Calculated properties

crystal; symmetry; system; functional; remark; result
TaNb₂WS₈; #25; Br-for-S substitution (Br_S) (next to 1 Nb and 2 Ta), on 1 of 16 sublattice sites; r2SCAN+D3(BJ); -; substitution energy -0.37 eV
Nb₄O₅; #137; Bi-for-Nb substitution (Bi_Nb), on 1 of 16 sublattice sites; HSE06; doubtful: it includes the strain energy of another functional's geometry; substitution energy 5.27 eV
γ′-TaCo₃; -; Hf-for-Co substitution (Hf_Co), on 1 of 24 sublattice sites; SevenNet-0 (machine-learned potential); -; substitution energy 0.46 eV
Sr₂AlO₄ (001); #139; 6.2 Å thick; r2SCAN; -; density of states within about 0.2 eV of the Fermi level 1.079 states/eV per atom